DFT results

| crystal | system | theory | remark | E$_{segr}$ vs the same defect in bulk NiSi (<0 = bound) [eV] |
|---|---|---|---|---|
| diffusion of the Si self-interstitial along the coincidence interface of Pnma NiSi(010) with Ta-terminated WC-type TaN(0001) | matched at 5:19 surface cells, rotated by 7.4°, TaN strained by 3.5% and -3% | DFT (r2SCAN) | this method missed its lab check; an idealized interface; may depend on the cell's width; the defect's lowest form includes an antisite, and might come apart | -2.64 |
| diffusion of the pair of substitutional Al and a vacancy on Ni sites along the (110) twin boundary in MnP-type NiSi | - | RPBE | not checked against measurements | -0.92 |